Crystal, Symmetry, System, Theory, Remark, Result
monoclinic hafnium oxide, "P21/c, No. 14", "H(i)–Al(Hf) pair, charge -2, atom: O with 1 Al at 1.94 Å and 2 Hf at 2.01 to 2.06 Å, 1.9 Å from the defect", HSE06 ΔSCF on r2SCAN geometries, such values missed their lab check, O 1s BE shift referenced to the same crystallographic site in the pristine host -0.68 eV; ΔEB(O 1s) relative to the perfect-crystal O site average -0.94 eV
clean Si(001)-2×1 with rebonded SB steps, -, "reaction BH3(g) → BH2* + H* (dissociative adsorption) at two neighbouring rebonded atoms at a step's foot (bare Si and bare Si), 4.73 nm² cell", r2SCAN+rVV10, "this method missed its lab check on barriers; no saddle was found; the barrier from the intact adsorbed state is unknown; the steps were kept buckled, though a level form with spins is lower in some methods", activation barrier relative to the start of the reaction pathway 0.00 eV
standard-density a-SiO2 network prepared by the bond-switch technique, -, "reaction Si-O + NH3 → Si-NH2 + H-O of one molecule with one Si-O bond, at one 1.64 Å bond picked for a low product, with the attacked Si bonded to 4 O, and the leaving O to 2 Si at an angle of 143° to the bond, with the molecule beside it, before it reacts", r2SCAN+rVV10, the glass is a bond-switching model, Si(attacked)–O(leaving) distance 1.64 Å; distance between the attacked Si and the N of the molecule 4.38 Å; separation of the migrating hydrogen from the molecule-derived nitrogen 1.02 Å; distance between the leaving O and the transferred H 5.67 Å
a-In–Ga–Zn–O with cation ratio In:Ga:Zn = 1:4:1, -, "Ga atom (bonded to 4 O; 2.27 Å from the defect) at interstitial H (charge +1; as a hydroxyl; nearest metals Ga at 2.3 Å, Zn at 2.5 Å, Ga at 2.5 Å, Ga at 2.5 Å and Zn at 2.8 Å)", r2SCAN meta-GGA, such values missed their lab check; a learned potential made the glass, ⁷¹Ga quadrupole coupling C_Q (eQV_zz/h) 24.6 MHz; asymmetry ηQ of the quadrupole coupling tensor 0.42
ordered Hf0.5Zr0.5O2, "Pc, No. 7", "H(i)–C(O) pair, polar orthorhombic phase, Hf and Zr in alternate (001) planes, charge +3, on the O site with 2 Zr at 2.04 to 2.16 Å and 1 Hf at 2.13 Å, atom: Zr with 6 O at 2.01 to 2.28 Å, 1 H at 2.42 Å and 1 C at 2.54 Å, 2.3 Å from the defect", r2SCAN meta-GGA, -, net Bader charge on Zr in the ground state 2.63 e; Bader charge difference Δq of Zr (defective minus pristine crystal) -0.04 e
Ti-doped orthorhombic Pbcn Hf0.5Zr0.5O2 with 37.5% of cation sites doped, -, "cell and ions relaxed to zero stress, single Ti12Hf10Zr10O64 SQS cell", DFT (PBEsol), not checked against measurements, calculated band gap (counting any defect levels) 3.02 eV
one chlorine atom incorporated on the zirconium sublattice of ZrSi2 at 1.1 Å below the silicon-terminated (021) face, -, "axes c < a < b, Cl relaxes off the site", BEEF-vdW on rescaled rev-vdW-DF2 geometries, "the same calculation in rev-vdW-DF2 missed its lab check on pure metals; metastable, as the impurity lies over 1 eV lower away from the site", "substitution energy ΔE_sub (Cl source: HCl gas minus 0.5 H2, Zr sink: solid Zr) 5.85 eV; energy of the impurity at this site relative to the same kind of site 4.6 Å deep (negative means more stable here) 0.24 eV"
amorphous Si3N4 with 4.3 NH2 and 4.3 NH per nm², -, "full inhibitor layer of HCOOH (bound by HCOOH + NH2* → CHO2* + NH3), 1.16 nm² cell, 4.3 molecules per nm²", r2SCAN+rVV10, one patch of a glass that a learned potential made; the slab has a lower form, highest occupied level of the slab relative to vacuum -6.11 eV; slab CBM vs. vacuum -2.12 eV
Ti2CN, I41/amd, "H trapped at a vacancy of N, H next to 6 Ti", RPBE on rescaled r2SCAN geometries, not checked against measurements, "binding energy Eb between the vacancy and the H interstitial (zero-point vibrations omitted, positive if binding is favourable) 2.01 eV; Eb(H–vacancy) for interstitial H (positive = bound, incl. r²SCAN ZPE) 2.17 eV"
gas-phase electron-impact dissociative ionization MoSF + e⁻ → S⁺ + MoF + 2e⁻, -, -, r2SCAN-D4//ωB97X-D3(BJ), not checked against measurements, minimum energy thermochemically required for the reaction at 0 K 15.05 eV
clean Cu(111), -, "reaction Ru(EtCp)2 → C14H17Ru* + H* (by C-H scission; Ru(EtCp)2 = bis(ethylcyclopentadienyl)ruthenium) at a full inhibitor layer of iodoethane (bound by EtI → C2H5* + I*; 2.7 per nm²), less one molecule per cell,, cell footprint 1.48 nm², gas pressure set to 10 Pa", transition-state theory on r2SCAN+rVV10, not checked against measurements; an unconfirmed saddle; assumes that the H is carried off; with estimated vibrations, "common logarithm of the net per-site reaction rate in s⁻¹ at 150 °C, competition from other reactions ignored 1.5; common logarithm of the net per-site reaction rate in s⁻¹ at 250 °C, competition from other reactions ignored 1.1; common logarithm of the net per-site reaction rate in s⁻¹ at 350 °C, competition from other reactions ignored 0.9"
clean W(110), -, "surface W atom (bonded to 10 W, and to 2 O of the adsorbate; 0.1 Å above the adsorbate-free surface's top heavy atom; one of 2 alike) beside reacted O3 (split into 3 × O (on W)), surface concentration Γ = 0.88 nm⁻²", PBEsol ΔSCF on r2SCAN+rVV10 geometries, "its lab check passed, but had no case like this; other products may be lower", "W 4f7/2 binding energy (referenced to the Fermi level, calibrated to one measured line) 31.62 eV; W 4f7/2 binding energy shift relative to the substrate peak 0.22 eV"
"clean (010)-oriented NiSi surface (Pnma convention, b shorter than a and c)", -, "Mg atom (bonded to 5 C, and to 2 Ni and Si of the surface) of intact adsorbed MgCp2, surface concentration Γ = 0.89 nm⁻²", r2SCAN on r2SCAN+rVV10 geometries, "the thin slab distorts; the surface is metastable, as it has a lower form; partly dissociated, with a bond stretched by over 18%; at best metastable, as a reacted form is lower", "Mg Bader charge (ground state) 1.59 e; final-state partial charge on Mg from Bader analysis, including the charge of the core hole 1.36 e; number of electrons gained by the adsorbate on core-hole formation from Bader analysis, which overestimates the charge transfer 1.11"
the reaction CCHCHCHCC* → CCHCHCHC* + C* on Rh(211), -, -, optB88-vdW//rev-vdW-DF2, not checked against measurements, energy of reaction with all species adsorbed separately -0.59 eV
perovskite-phase BaTiO3 with Zr occupying 2 of the Ti sites in 8 formula units, -, "one quasi-random cell, stress-free, space group Cm, pseudocubic axes a ≤ b ≤ c, single domain at 0 K and fixed strain", r2SCAN+rVV10 with PBEsol's Born charges and ε∞, "this method missed its lab check; the cell is polar, so this may be a frozen ferroelectric's response", differential permittivity along b averaged over fields from −1 to +1 MV/cm 47.9; electric-field-induced polarisation at 1 MV/cm along the stiffer of +b and −b 3.77 μC cm⁻²; energy stored per unit volume in a 1 MV/cm field along the stiffer of the ±b directions 1.84 J/cm³; field-induced polarization at 1 MV/cm along b in the softer sense 4.54 μC cm⁻²; ESD at 1 MV/cm along b (softer bias polarity) 2.37 J/cm³
"loss of one H atom from adsorbed CH3C(C)C(CH)(CH3)O to the Ru(0001) surface, leaving CH3C(C)C(C)(CH3)O* and H*", -, -, RPBE//rev-vdW-DF2, not checked against measurements, energy of reaction with all species adsorbed separately -0.34 eV
"Pca2₁ HfO2 with 6.25% Sc on cation sites, compensated by vacancies on 1.56% of O sites", -, "film orientation (111), +1% biaxial strain, Hf30Sc2O63 simulation cell, one quasi-random structure", HSE06 on r2SCAN+rVV10 geometries, not checked against measurements, calculated band gap (counting any defect levels) 5.09 eV
amorphous InGaZnO4 quenched at 3 K/ps, -, "Ga atom (bonded to 4 O; 3.80 Å from the defect) at interstitial H (charge +1; as a hydroxyl; nearest metals Ga at 2.3 Å, Ga at 2.6 Å, In at 2.8 Å, In at 3.1 Å and In at 3.1 Å)", LAK on r2SCAN geometries, such values missed their lab check; a learned potential made the glass, ⁷¹Ga quadrupole coupling C_Q (eQV_zz/h) 19.3 MHz
silicon (space group Fd-3m) substitutionally doped with arsenic to 7.7×10²⁰ atoms/cm³ (1.56 atomic percent), -, "periodically doped with neutral impurities, r2SCAN cell parameters from before doping, excluding SOC", HSE06 on r2SCAN geometries, this method missed its lab check, calculated doping-induced band gap change between the host-like band edges -0.028 eV
gaseous WCl5(OiPr), -, name: pentachloro(isopropoxo)tungsten, ωB97X-D3(BJ), -, widest angle at tungsten between W–Cl and W–O bonds 172 degrees
gaseous Al(CH3CH(CH3)O)(HCOO)(CH3), -, -, ωB97X-D3(BJ), -, electric dipole moment 2.13 D
amorphous In-Zn oxide (In:Zn = 5:1), -, "O atom (bonded to 4 In; 2.70 Å from the defect) at an O vacancy holding one H (charge -1; as H on metal; the missing O was bonded to 3 In; nearest metals In at 1.9 Å, In at 2.0 Å, In at 2.4 Å, In at 2.7 Å and Zn at 4.0 Å)", HSE06 on r2SCAN geometries, "such values missed their lab check; a learned potential made the glass; the structure isn't a minimum in HSE06; it may ionize in a larger cell; metals trap two of the electrons, and in HSE06 such forms are almost never as stable as charge +1", ¹⁷O quadrupole coupling constant (C_Q) -2.76 MHz
formation of O⁺ and FeCl2 by cleavage of the rearranged molecular ion FeOCl2⁺ in the gas phase, -, -, ωB97M-V//ωB97X-D3(BJ), "not checked against measurements; the double hybrid and the other functionals disagree; unsure, as CCSD(T) disagrees", ΔE of dissociation at 0 K 5.66 eV
H-covered Ge(001)-2×1, -, "reaction Si3H8(g) + H* → SiH3* + Si2H6(g) (exchange with a surface group; the molecule's Si atom gives one of its own H atoms to the leaving group, and takes the surface's) at a surface Ge atom, 2.56 nm² cell", transition-state theory on ωB97M-V//r2SCAN+rVV10, not checked against measurements; a higher saddle may lie on the way, "common logarithm of the barrier-crossing frequency per free site, in s⁻¹, from the gas at 1 Torr and 300 °C -11.0; common logarithm of the barrier-crossing frequency per free site, in s⁻¹, from the gas at 1 Torr and 400 °C -9.2; common logarithm of the barrier-crossing frequency per free site, in s⁻¹, from the gas at 1 Torr and 500 °C -7.8; log10 of the rate constant in s⁻¹ from the adsorbed state at 300 °C -4.0; log10 of the rate constant in s⁻¹ from the adsorbed state at 400 °C -1.5; log10 of the rate constant in s⁻¹ from the adsorbed state at 500 °C 0.3"
a-In–Ga–Zn–O with cation ratio In:Ga:Zn = 3:1:2, -, "O atom (bonded to 2 In, 1 Ga and 1 Zn; 3.12 Å from the defect) at interstitial H (charge +1; as a hydroxyl; nearest metals In at 2.6 Å, In at 2.7 Å, Ga at 2.9 Å, In at 3.0 Å and Ga at 3.1 Å)", r2SCAN meta-GGA, such values missed their lab check; a learned potential made the glass, ¹⁷O quadrupole coupling constant (C_Q) 1.53 MHz; asymmetry ηQ of the quadrupole coupling tensor 0.56
amorphous Ga-Zn oxide (Ga:Zn = 1:5), -, "O atom (bonded to 1 Ga and 2 Zn; 4.00 Å from the defect) at interstitial H (charge +1; as a hydroxyl; nearest metals Zn at 2.4 Å, Zn at 2.6 Å, Zn at 2.6 Å, Zn at 3.0 Å and Ga at 3.0 Å)", r2SCAN meta-GGA, such values missed their lab check; a learned potential made the glass, ¹⁷O quadrupole coupling constant (C_Q) 3.73 MHz; asymmetry ηQ of the quadrupole coupling tensor 0.89
"Pca2₁ Hf0.5Zr0.5O2 with 12.5% Y on cation sites, compensated by vacancies on 3.12% of O sites", -, "biaxially strained (-2%) (111) film, one Hf14Zr14Y4O62 special quasi-random supercell, monodomain state, direction 1 the long axis and direction 3 the polar axis, with P measured from fluorite", r2SCAN meta-GGA, not checked against measurements, piezoelectric stress constant e33 -0.87 C/m2; piezoelectric stress constant e31 -0.32 C/m2; piezoelectric stress constant e32 -1.05 C/m2; piezoelectric stress constant e15 0.14 C/m2; piezoelectric stress constant e24 0.72 C/m2
SiH2Cl(ads) → SiHCl(ads) + H(ads) on CoSi(100) with mixed Co/Si termination, -, -, rev-vdW-DF2, not checked against measurements, energy of reaction with all species adsorbed separately 0.26 eV
perovskite polymorph of SrZrO3, -, "(111) epilayer with -2% biaxial strain, sp. gr. P21/c", DFT-LDA, not checked against measurements, strain energy relative to the unstrained cell 45.8 meV per formula unit; ⟨σ∥⟩ (tension positive) -6.0 GPa
the reaction CH3C(CH2)NC(CH3)NC(CH3)CH3* → CH3C(CH2)NC(CH3)NC(CH2)CH3* + H* on Ni-terminated δ-Ni2Si(100) (axes b < a < c), -, -, rev-vdW-DF2, -, "length of the breaking C-H bond in the transition state 1.61 Å; rigid-slab imaginary frequency at the first-order saddle point, given as a positive number 805 cm-1; net charge on the adsorbate at the saddle point (Bader partitioning) -0.83 e; ZPVE correction to the forward barrier height -0.12 eV"
gaseous [Cu(OH)]2, -, -, ωB97M-V//PBE0-D3(BJ), -, "ground-state spin multiplicity, M = 2S + 1 1"
the reaction Al(C2H5)Cl2* → Al(C2H5)Cl* + Cl* on Al-terminated Al3Ta(110), -, -, RPBE//rev-vdW-DF2, -, activation barrier relative to the adsorbed reactant 0.37 eV; transition-state energy referenced to the vapour-phase reactant -0.71 eV